Q: What does GGA-PBEsol give for GeSiO4 (space group P2/c)?
A: The atomic volume is 8.5 A^3/atom.

Task: estimate the HSE12s result for half-Heusler HfIrAs.
Answer: calculated Eg (direct) 0.416 eV and hole eff. mass (directional harmonic avg.) 0.156 m_0